Simulation summary

crystal; space group; functional; result
Ba2TbNbO6; I4/m; r2SCAN; "electron DOS mass m_de 3.6 mₑ; effective density of states in the conduction band at 300 K 1.7e+20 per cm³; energy of the next conduction band above the lowest one 0.00 eV; hole effective mass 2.9 mₑ; density of states effective mass of holes 10 mₑ; valence band effective density of states N_v at 300 K 8e+20 per cm³"
Ba5Pd6Ge6; #229; r2SCAN; average volume per atom 24.3 A^3/atom
MgFeV(P2O7)2; #1; HSE06; calculated minimum direct band gap 2.35 eV
Cs2La2Ti3O10; #42; HSE06; "calculated minimum direct band gap 3.80 eV; calculated electronic band gap E_g with SOC included 3.54 eV"
YAgGa3; #107; r2SCAN; "bandwidth of hyperbolic dispersion 0.02 eV; average imaginary part of the interband relative permittivity (800–2500 nm) 36"
ScRuCuGa; #216; r2SCAN; "CIELAB lightness L* 72; CIELAB a* (+ red, − green) -2; CIE 1976 b* coordinate -4; CIELAB chroma C* 4"
MgZr2Ir5B2; P4/mbm; r2SCAN; "electric field gradient V_zz at Mg 0.24 ×10²¹ V/m²; EFG asymmetry (Mg) 0.00; magnitude of C_Q(Mg) 1.17 MHz; maximum magnesium nuclear quadrupole resonance (NQR) frequency 0.352 MHz; electric field gradient V_zz at Zr 2.13 ×10²¹ V/m²; EFG asymmetry (Zr) 0.36"
TiP4O12; #15; r2SCAN; "K/G 0.86; compressional wave velocity 5.13 km/s; shear sound velocity 3.46 km/s; mean sound velocity v_m 3.78 km/s; Θ_D 483 K; minimal lattice thermal conductivity (k_min) 1.2 W m⁻¹ K⁻¹"
Cu8ZnIn2; Immm; r2SCAN; "average Bader volume of Cu 12.9 Å³; average Bader volume of Zn 11.7 Å³; average Bader volume of In 18.5 Å³"
NaCu2F6; #12; r2SCAN; m(Cu) 1.03 μB
Cu2HgSnTeSe3; Cm; r2SCAN+rVV10; C46 -0.6 GPa
Nb4MnRh5; #123; r2SCAN; "C11 340 GPa; C12 119 GPa; C13 179 GPa; C33 334 GPa; C44 107 GPa; C66 39.0 GPa"
ErCoSi2; #63; r2SCAN; "wavelength at the reflectance minimum 570 nm; reflectance R(λ_dip) 38 %"
Sc4MgCu2Ag; #166; r2SCAN; "interband ε_2 at 3 eV 9.0; interband ε_2 at 5 eV 8.0"
Y6AgAl5; #65; r2SCAN; E_form -0.42 eV/atom
Ca2Pd4InSi3; P-4m2; r2SCAN; average volume per atom 18.5 A^3/atom
Heusler LiNi2Ge; -; r2SCAN; "unscreened plasma energy of the conduction electrons 6.51 eV; lowest volume plasmon energy E_p 17.35 eV; −ε_1/ε_2 at 633 nm 0.30; α_s (opaque sample) 38 %; visible light transmittance of a 10 nm film 37 %; average imaginary part of the interband relative permittivity (800–2500 nm) 11"
Y2Rh5InSi2; #127; r2SCAN; "interband ε_2 at 3 eV 10; interband ε_2 at 5 eV 10"
Sr2CoSbO6; P21/c; r2SCAN+U shifted to the HSE06 gap; "refractive index extrapolated to infinite wavelength 2.10; electronic contribution to the dielectric constant 4.42; RI at 589 nm 2.22; long-wavelength birefringence 0.194; birefringence Δn at 589 nm 0.271; Abbe number 10"
CaTiF5; #15; r2SCAN+U; "mean net atomic charge of Ca from Bader analysis 1.72 e; mean net atomic charge of Ti from Bader analysis 2.22 e; mean net atomic charge of F from Bader analysis -0.79 e"
Sr3P2F; C2/c; r2SCAN+rVV10; energy separation between the two highest valence bands 0.00 eV
RbTlFeCl4; #2; r2SCAN+U+rVV10; "Rb 4p electron count per atom (filled states) 6.0; mean energy of the filled rubidium 4p states measured from the valence band edge -9.93 eV; Tl 6s electron count per atom (filled states) 2.0; mean energy of the filled thallium 6s states measured from the valence band edge -3.72 eV; Tl 6p electron count per atom (filled states) 0.7; Fe 3d electron count per atom (filled states) 6.2"
CaUO2(SeO3)2; #2; r2SCAN shifted to the HSE06 gap; "refractive index (589 nm, 22° from c) 1.86; refractive index at 589 nm for light polarized at 22° to a 1.91; refractive index at 589 nm in a direction 18° from the b axis 1.95"
Hf6CO; P-31c; r2SCAN; "5d-projected local density of states at the Fermi level per eV per hafnium atom 0.26; 2p-projected local density of states at the Fermi level per eV per carbon atom 0.055; 2p-projected local density of states at the Fermi level per eV per oxygen atom 0.020"